Calculations on W_3 on unpassivated Si(100) p(2×2) (buckled-dimer reconstruction) (lowest form found, unreacted with the surface) with GGA-PBEsol (remark: the same calculation in r2SCAN+rVV10 missed its lab check; may include a change of the surface itself; an atom lies within the surface; a cluster reacted with the surface in this method; the flat form isn't level) yield an E_b = [n E_adatom/slab − E_cluster/slab − (n − 1) E_slab]/n of 0.54 eV.
With RPBE, we obtain for Ni2 cluster on Al(111) (lowest form found, unreacted with the surface) (remark: the same calculation in r2SCAN+rVV10 missed its lab check) an E_b = [n E_adatom/slab − E_cluster/slab − (n − 1) E_slab]/n of 0.16 eV, a dissociation energy for loss of one atom as an isolated adatom of 0.31 eV, an E/atom above the bulk metal of 0.32 eV and a cluster binding energy per atom with respect to atoms in vacuum (> 0 if bound) of 3.81 eV.